Computed values

Formula; Case; Method; Hirshfeld q_min(SiH₂) [e]; max. signed Hirshfeld charge on one SiH₂ group [e]; Minimum Hirshfeld spin population on a single SiH₂ group; Highest Hirshfeld spin population among the SiH₂ groups
gaseous c-Si5H10⁺; doublet, cation of: cyclopentasilane; ωB97X-D3(BJ); 0.14; 0.29; 0.03; 0.42